a free-standing (111) film of 4 cation layers cut from polar orthorhombic (Pca21) HfO2, polar axis c, with 4 H2O taken up on each face and 1 × (H⁺ taken off on the positive face and H⁺ added on the negative face) per 45 Å² cell by r2SCAN+rVV10 (remark: not checked against measurements) → interlayer relaxation between cation layers 1 and 2 relative to the bulk (numbered from the positive polar surface) 0.2 %, interlayer relaxation between cation layers 2 and 3 relative to the bulk (numbered from the positive polar surface) 0.0 %, interlayer relaxation between cation layers 3 and 4 relative to the bulk (numbered from the positive polar surface) -0.3 %
antipolar Pbca ZrO$_2$ (010) slab in vacuum (6 cation layers), indexed with a = 10.1 Å, b = 5.3 Å, c = 5.1 Å, no adsorbates by r2SCAN+rVV10 (remark: this method missed its lab check) → (d_1,2 − d$_{bulk}$)/d$_{bulk}$ for cation planes numbered from the surface (mean over both sides of the slab) -4.2 %, (d_2,3 − d$_{bulk}$)/d$_{bulk}$ for cation planes numbered from the surface (mean over both sides of the slab) 0.5 %, (d_3,4 − d$_{bulk}$)/d$_{bulk}$ for cation planes numbered from the surface (mean over both sides of the slab) 0.3 %
substrate-free Hf$_{0.5}$Zr$_{0.5}$O$_2$ film 6 cation layers thick, cut parallel to the (010) plane of the non-polar Pbcn crystal, bare slab with cations ordered in alternating Hf and Zr planes, Miller indices for a 4.9 × 5.7 × 5.2 Å cell by r2SCAN+rVV10 (remark: this method missed its lab check) → cation layer 1–2 spacing change vs. bulk (layer 1 on the higher-E$_{vac}$ side) -1.9 %, cation layer 2–3 spacing change vs. bulk (layer 1 on the higher-E$_{vac}$ side) -0.5 %, cation layer 3–4 spacing change vs. bulk (layer 1 on the higher-E$_{vac}$ side) -0.5 %, cation layer 4–5 spacing change vs. bulk (layer 1 on the higher-E$_{vac}$ side) -0.7 %, cation layer 5–6 spacing change vs. bulk (layer 1 on the higher-E$_{vac}$ side) -2.7 %